{"compound": "K2CuAlF6", "space_group": "#139", "method": "r2SCAN+rVV10", "E_f [eV/atom]": -3.06}
{"compound": "Pb3Hf2O10", "space_group": "#29", "method": "HSE06", "calculated min. direct gap [eV]": 1.02, "calculated E_g^SOC [eV]": 1.04}
{"compound": "Li2BiSbO6", "space_group": "#17", "system": "(100)-oriented surface", "method": "r2SCAN", "surface energy γ [J/m^2]": 0.78}
{"compound": "HgIn4Te2Se", "space_group": "#10", "method": "r2SCAN+rVV10", "net magnetic moment μ [Bohr magnetons per atom]": 0.00}